Calculated properties

Calculations on RbKHfTaON3 (Pbca) (elements: electronegative) with r2SCAN meta-GGA yield an energy of the cheapest swap of the two most electronegative elements of 0.36 eV.